Calculated properties

Compound	Symmetry	Case	Method	Remark	Result	experiment
V6Hg2N	P4/mmm, No. 123	-	DFT-r2SCAN	-	volume 13.6 Å³ per atom	-
Zr5Pb3	P63/mcm, No. 193	H_{i}^{×} center, supercell of 32 atoms	DFT-HSE06	-	density of states within about 0.4 eV of the Fermi level 0.533 states/eV per atom	-
MgPtAgGa(110) surface	F-43m, No. 216	8.9 Å thick	DFT-r2SCAN	-	work function 4.43 eV	-
Ba2LaSbO6	C2/m, No. 12	Bi_{Sb} center, sublattice concentration 1/4	DFT-HSE06	doubtful: it includes the strain energy of another functional's geometry	substitution energy 2.84 eV	-
HfZrMoRh	F-43m, No. 216	-	vdW-DF-C09	-	density of states within about 0.4 eV of the Fermi level 0.836 states/eV per atom	-
InGa2As3	P-4m2, No. 115	In_{Ga}^{×} center (site 2 of 3), relative to the pure elements, supercell of 24 atoms	PBEsol+D3	doubtful: it includes the strain energy of another functional's geometry	formation energy 0.27 eV	-
Nb2Ti3C5(110) surface	C2/m, No. 12	8.7 Å thick	DFT (LDA)	-	density of states within about 0.2 eV of the Fermi level 0.329 states/eV per atom	-
Ru3PtGa4	R-3m	Ge substituting for Ga (14-fold site), 1 in 16	DFT-r2SCAN	-	lattice constant a 4.256 Å; lattice constant c 20.95 Å; mean distance from the doped site to its 14 nearest neighbours 2.774 Å; change in volume per atom 0.084 %	-
Ca3Mg2Ag	P4/mmm	(110) surface, 5.2 Å film	r2SCAN+D3(BJ)	-	surface energy 0.68 J/m²	-
Ti4TaN4(100) surface	I4/m, No. 87	13.3 Å thick	HISS	-	density of states within about 0.2 eV of the Fermi level 0.289 states/eV per atom	-
CoNi2InSb	P-6m2, No. 187	Sn_{In} center, sublattice concentration 1/6	DFT-r2SCAN	doubtful	net spin moment of the cell 4.726 μB	-
Bi2O3	Pbcn	(010) surface, 5.2 Å film	DFT-PBEsol	-	electron affinity 2.19 eV	-
ordered In0.5Al0.5As0.5Sb0.5(100) surface	Pmn21, No. 31	15.1 Å thick	HSE12	-	electron affinity 3.65 eV	-
PdNi4Cu4(001) surface	I4/mmm, No. 139	7.1 Å thick	DFT-PBEsol	doubtful	spin polarisation near the Fermi level -61.59 %	-
WC-type hafnium monosulfide(11-20) surface	P-6m2, No. 187	11.7 Å thick	WC	-	theoretical band gap 0.00 eV	-
Sr6Zn5Al(100) surface	Cmmm, No. 65	8.1 Å thick	DFT-HSE06	-	theoretical band gap 0.00 eV	-
PtCu6Zn	P4/mmm, No. 123	-	DFT (LDA)	-	density of states within about 0.4 eV of the Fermi level 0.277 states/eV per atom	-
CaPt3B	Pm, No. 6	B_{Pt}^{×} center (12-fold site), supercell of 30 atoms	DFT-r2SCAN	doubtful: the result may have an error that comes from the set-up or the analysis	mean outward shift of the defect site's first shell of neighbours -0.531 Å	-
BeHgS2	Pmn21	(100) surface, 3.7 Å film	DFT-HSE06	-	theoretical band gap 3.49 eV	-
ZrNiCuAl	F-43m, No. 216	-	vdW-DF-cx	doubtful: it includes the strain energy of another functional's geometry	formation energy -0.52 eV per atom	-
ordered Nb5Mo0.5W0.5Sn2	I-42m, No. 121	-	PET-OMAD-S (machine-learned potential)	-	bulk modulus 167 GPa	-
Ta5Pt(100) surface	C2/m, No. 12	14.4 Å thick	EAM (force field)	-	surface energy 2.54 J/m²	-
Mn4NiAuN2	P-6m2, No. 187	-	DFT-PBEsol	-	density of states within about 0.2 eV of the Fermi level 0.593 states/eV per atom; spin polarisation near the Fermi level -36.99 %; shear modulus (Hill average) 92.03 GPa; Young's modulus (Hill average) 242.3 GPa; elastic constant C11 351.1 GPa; elastic constant C12 166.2 GPa	-
ordered AgGaS0.5Te1.5	C2, No. 5	-	PET-OMAD-S (machine-learned potential)	-	bulk modulus 48 GPa	-
ZrPt6Sn	P4/mmm, No. 123	Sb_{Sn} center, sublattice concentration 1/4	DFT-HSE06	-	density of states within about 0.4 eV of the Fermi level 0.193 states/eV per atom	-
Ba8AgAs5	I-4, No. 82	Ag_{As}^{×} center (site 2 of 2), relative to the pure elements, supercell of 28 atoms	DFT-r2SCAN	-	formation energy 3.25 eV	-
Ruddlesden–Popper Sr3V2O7	-	Br_{O} center (site 2 of 3), sublattice concentration 1/28	r2SCAN+D3(BJ)	doubtful: the cells may be in different spin or electronic states, so their differences needn't come from the stated change	density of states within about 0.4 eV of the Fermi level 0.223 states/eV per atom	-
In6PAs4Sb	P3m1	Mg substituting for In (site 4 of 6), 1 in 18	DFT-HSE06	doubtful	net spin moment of the cell 0.000 μB; largest spin moment on one atom 0.000 μB	-
TaNbWMo	Cmm2	neutral Nb-on-Mo antisite, 36-atom cell, from the pure elements	DFT-PBEsol	-	formation energy 0.12 eV	-
monoclinic 1T'-tungsten ditelluride	-	-	r2SCAN+D3(BJ)	-	lattice constant a 6.270 Å; lattice constant b 3.501 Å; lattice constant c 14.26 Å; density 9.317 g/cm³; mean distance to the nearest neighbour 2.742 Å; β of the conventional cell 90.49 °	WTe2 (orthorhombic, Pmn21): density = 9.43 g/cm³ (298 K)
plutonium(III) oxysulfide (Pu2O2S)	P-3m1, No. 164	H_{i}^{×} center, relative to the pure elements, supercell of 30 atoms	MACE-MPA-0 (machine-learned potential)	-	formation energy 0.20 eV	-
PdCu6Zn	P-6m2, No. 187	Pt_{Pd} center, sublattice concentration 1/6	DFT-r2SCAN	-	substitution energy -0.26 eV	-